DFT results

- cassiterite (O2Sn), C substitutional on O (C_O): DD-RSH-CAM (remark: the host's gap may be too wide) transition level (4+/3+) above E_v 3.00 eV, transition level (4+/3+) below E_c 1.14 eV
- splitting of Ru(CH2CHCHCH2)(CO)* into co-products Ru(CO)* and CH2CHCHCH2* on the (0001) face of ruthenium: harmonic transition-state theory on rev-vdW-DF2 (remark: this method missed its lab check on barriers) log10 of the forward rate coefficient in s⁻¹ at 200 °C 6.9, log10 of the forward rate coefficient in s⁻¹ at 300 °C 7.9, log10 of the forward rate coefficient in s⁻¹ at 400 °C 8.7, log10(k_rev/s⁻¹) at 300 °C, per site at unit coverages 9.3
- t-HfO2 (space group P42/nmc) with 75% Zr placed in adjacent cation planes in turn, the planes perpendicular to b of the polar phase, fully relaxed Zr24Hf8O64 supercell: r2SCAN+rVV10 (remark: this method missed its lab check) average low-frequency dielectric constant at constant strain 54.1, lowest principal static κ at fixed strain 18.0, second-largest principal static permittivity at constant strain 70.6, highest principal component of the static clamped-strain permittivity 73.6
- potassium–bismuth neutral-atom pair in isolation, energetically most favorable electronic state identified: scalar-relativistic r2SCAN HOMO level at 2.2 Å separation -3.60 eV, HOMO level at 2.4 Å separation -3.22 eV, HOMO level at 2.6 Å separation -3.03 eV, HOMO level at 2.8 Å separation -3.09 eV, HOMO level at 3 Å separation -3.12 eV
- Nb7As4 in C2/m, r2SCAN structure, axes b < c < a: HSE06 + Boltzmann transport with a constant relaxation time (remark: the same calculation in r2SCAN missed its lab check on Hall coefficients for a constant mean free path; a component's sign depends on the scattering that is assumed) direction-averaged ordinary low-field Hall coefficient R_H at 295 K (negative for electrons) -2.83 ×10⁻¹⁰ m³/C
- Ruddlesden-Popper Sr2TiO4 with 1 K_Sr + 1 Ta_Ti in a supercell of 4 formula units, lowest arrangement found, stress-free, space group Pmm2, the ideal Ruddlesden-Popper cell's axes a ≤ b: r2SCAN+rVV10 (remark: this method missed its lab check) soft-mode frequency along the a axis 116 cm-1, b-axis soft-mode frequency 116 cm-1, frequency of the c-polarised soft phonon 240 cm-1, soft-mode fraction of the ionic dielectric constant along a 0.24, ratio of the soft-mode dielectric strength to the ionic permittivity along b 0.24, soft-mode share of the c-axis lattice permittivity 0.11
- amorphous SiO2 slab bearing 4.1 OH per square nanometer of surface, band of the Si-O stretch of O bonded to Hf and Si (mixed with the motion of the slab's own bonds; one mode per cell) at the reacting site before the step O-H* + O-HfCl3* → (O)2HfCl2* + HCl (earlier: HfCl4 binds at O-H and loses Cl as HCl), slab model with a cell area of 1.5 nm²: PBEsol (remark: one small patch, and a learned potential made the glass) average length of the stretching bonds 1.599 Å
- the gas-phase dissociative ionization e⁻ + HfMeCl3 → HfCl3⁺ + CH3 + 2 e⁻: B2GP-PLYP-D3(BJ)//ωB97X-D3(BJ) (remark: not checked against measurements) thermochemical onset at 0 K 11.11 eV
- gaseous SiH3(NiPr2), name: (diisopropylamino)silane (DIPAS): ωB97X-D3(BJ) zero-point energy correction 6.045 eV
- gas-phase reaction Al(CH3CH(CH2)CH3)2Br → AlBr + CH3CH(CH3)CH2CH2CH(CH3)CH3: rev-vdW-DF2//PBE0-D3(BJ) (remark: not checked against measurements) Δ_rH(298 K) 76.4 kJ mol⁻¹
- gaseous ZnCl(NCO): PBE0-D3(BJ) permanent electric dipole moment 1.32 D, energy of the highest-lying occupied molecular orbital -8.64 eV, theoretical H-L gap 7.11 eV, zero-point correction 38.2 kJ mol⁻¹, entropy at 298 K and standard pressure 327 J/(mol K), harmonic wavenumber of the strongest infrared band 2372 cm-1
- w-AlN, B-B pair (B_Al–B_Al), ground-state configuration in each charge state: DD-r2SCAN (remark: not checked against measurements) relaxation volume in charge state +1 with the Fermi level at the valence band maximum -14.4 Å3, relaxation volume in charge state +1 with the Fermi level at the conduction band minimum -7.3 Å3, strain derivative of the defect formation energy, dE_f/dε, for biaxial tension in the (001) plane, q = +1, E_F at the VBM 360 meV/%, rate of change of the formation energy with uniaxial-stress tensile strain along [100], q = +1, Fermi energy at the valence band edge, lowest value over orientations 71 meV/%, max ∂E_form/∂ε for [100] uniaxial stress, tension positive, maximum taken over orientations, charge state q = +1, ε_F = VBM 195 meV/%